methylated amorphous SiO₂ as a model for SiOCH, with 2.8 Si–CH₃ nm⁻² and 1.4 OH nm⁻², reaction O-H* + GeH4 → O-GeH3* + H2, 1.45 nm² cell, gas at 10 Pa; transition-state theory on rev-vdW-DF2//r2SCAN+rVV10 (remark: this method missed its lab check on sticking probabilities; one patch of a glass that a learned potential made; the slab may have a lower form); E_a(from adsorbed state, 250 °C) in the Arrhenius rate law 1.83 eV; log10[k(250 °C)/s⁻¹] for the adsorbed precursor state reacting -6.2; log10 of the reverse rate constant in s⁻¹ at 250 °C -8.7; log10 of the reactive sticking coefficient at 250 °C -18.4